Calculated properties

barium monogermanide (BaGe) in Cmcm was studied in r2SCAN (remark: doubtful), where its average Fermi velocity equals 2.852 10⁵ m/s.
Within revTPSS, Re2Nb in I4/mmm (remark: doubtful) is found to have an average Fermi velocity of 5.952 10⁵ m/s.
GaNiRuTi in P4mm was studied in LAK (remark: doubtful), where its average Fermi velocity equals 4.209 10⁵ m/s.
Within r2SCAN, GaAl in C2/m (+1% biaxial strain in the (001) plane) is found to have an average Fermi velocity of 13.53 10⁵ m/s, a strain energy of 1.514 meV/atom and a direction-averaged in-plane stress σip (positive for tension) of 1.420 GPa.
Within PBE, NiPt2Fe in P4/mmm (+1% biaxial strain in the (110) plane) (remark: doubtful) is found to have an average Fermi velocity of 3.202 10⁵ m/s.
Within WC, fcc chromium dihydride (remark: not the ground state) is found to have an average Fermi velocity of 3.290 10⁵ m/s, a spin polarization near the Fermi level of 0.16 % and a maximum site-projected spin moment of 0.544 μB.
Within PBE, AgAl3 in P4/mmm (remark: doubtful) is found to have an average Fermi velocity of 9.715 10⁵ m/s.
SnGe in Fm-3m was studied in r2SCAN+rVV10 (remark: doubtful), where its average Fermi velocity equals 13.79 10⁵ m/s.
Within AM05, CdAu3 in Pm-3m (remark: doubtful) is found to have an average Fermi velocity of 11.03 10⁵ m/s.
TiSSe in R3m was studied in optB88-vdW, where its average Fermi velocity equals 1.921 10⁵ m/s.
Within r2SCAN, ZnCdEu2 in P4/mmm (at 3 GPa) is found to have an average Fermi velocity of 2.528 10⁵ m/s and a maximum site-projected spin moment of 6.499 μB.
GaInNSb in R3m was studied in PBE (remark: doubtful), where its average Fermi velocity equals 4.346 10⁵ m/s.
Within LDA, Tl3Al in P-6m2 (at 0.5 GPa) is found to have an average Fermi velocity of 8.742 10⁵ m/s.
Within optB88-vdW, zirconium nitride (ZrN) in P6_3/mmc (+1.6% biaxial strain in the (0001) plane) (remark: doubtful) is found to have an average Fermi velocity of 4.486 10⁵ m/s.
Within PBEsol, Ni2MoW in Pmm2 (+1.6% biaxial strain in the (100) plane) (remark: doubtful) is found to have an average Fermi velocity of 3.221 10⁵ m/s.
Within r2SCAN+rVV10, WSeTe in P3m1 is found to have an average Fermi velocity of 3.506 10⁵ m/s.